Computed values

At the r2SCAN level, CaPt3Si2 [P6/mmm] shows a B_0 of 164 GPa. At the CHGNet 0.3.0 (machine-learned potential) level, WAs [Pnma] shows a B_0 of 122 GPa. At the MEAM (force field) level, Mn3Ni [Pm-3n] shows a B_0 of 145 GPa. According to MACE-MPA-0 (machine-learned potential), Mg3CrO6 [R3] (on the lattice of Mg3MoO6) has a B_0 of 102 GPa.